First-principles data

Calculations on a Si atom (in Cl2HSi; bonded to H and 2 Cl, and to O of the surface) of reacted SiHCl3 (split into Cl2HSi (on O) and Cl (on Zn)) on hydroxylated wurtzite ZnO(0001) (5.6 bridging OH/nm²) (adsorption density 0.92 nm⁻²) with r²SCAN+rVV10 (remark: the slab has an unscreened polarization field; other products may be lower) yield an interatomic distance between bonded Si and H atoms of 1.48 Å, a minimum Si–Cl bond length of 2.04 Å, a longest Si–Cl bond of 2.11 Å, a Si(adsorbate)-O(surface) bond distance of 1.57 Å and a vertical offset Δz from the highest non-H atom of the pre-adsorption surface of 1.8 Å.
With r²SCAN+rVV10, we obtain for a Si atom (bonded to 2 H and 2 N, and to 3 Ru of the surface) of intact adsorbed SiH2(NEt2)2 on Ru(0001) slab with H adatoms in threefold fcc sites at full monolayer coverage (adsorption density 0.63 nm⁻²) (remark: at best metastable, as a reacted form is lower) an interatomic distance between bonded Si and H atoms of 1.70 Å, a minimum Si–N bond length of 1.72 Å, a longest Si–N bond of 1.77 Å, a shortest adsorbate–surface Si–Ru distance of 2.39 Å, a largest Si(adsorbate)–Ru(surface) bond distance of 2.96 Å and a vertical offset Δz from the highest non-H atom of the pre-adsorption surface of 2.2 Å.
With r²SCAN+rVV10, we obtain for a Si atom (bonded to H, and to 3 W of the surface) of intact adsorbed Si2H6 on pristine tungsten (110) substrate (adsorption density 0.88 nm⁻²) (remark: partly dissociated, with a bond stretched by over 18%; at best metastable, as a reacted form is lower) an interatomic distance between bonded Si and H atoms of 1.48 Å, a shortest adsorbate–surface Si–W distance of 2.47 Å, a largest Si(adsorbate)–W(surface) bond distance of 2.59 Å and a vertical offset Δz from the highest non-H atom of the pre-adsorption surface of 1.9 Å.
Calculations on a Si atom (in SiH3; bonded to 3 H, and to Si of the surface) of reacted Si2H6 (split into SiH3 (on Si) and ClH3Si (with Cl from the slab, with no bond to the surface)) on (111) face of silicon whose topmost atoms each carry a single chlorine atom (adsorption density 0.87 nm⁻²) with r²SCAN+rVV10 (remark: other products may be lower) yield an interatomic distance between bonded Si and H atoms of 1.48 Å, a d(Si–Si) to the surface of 2.37 Å and a vertical offset Δz from the highest non-H atom of the pre-adsorption surface of 0.4 Å.
With r²SCAN+rVV10, we obtain for a Si atom (in C4H12NOSi; bonded to H, O and N, and to O of the surface) of the adsorbed product of the step O-SiH2(NHtBu)* + OH → O-SiH(NHtBu)(OH)* + H (earlier: SiH2(NHtBu)2 binds at O-H and loses NHtBu as tBuNH2) on (101)-oriented α-cristobalite SiO2 with a single-silanol surface concentration of 4.9 × 10¹⁴ cm⁻² (adsorption density 0.61 nm⁻²) (remark: the product may have lower forms) an interatomic distance between bonded Si and H atoms of 1.47 Å, an interatomic distance between bonded Si and O atoms of 1.64 Å, an interatomic distance between bonded Si and N atoms of 1.74 Å, a Si(adsorbate)-O(surface) bond distance of 1.63 Å and a vertical offset Δz from the highest non-H atom of the pre-adsorption surface of 1.4 Å.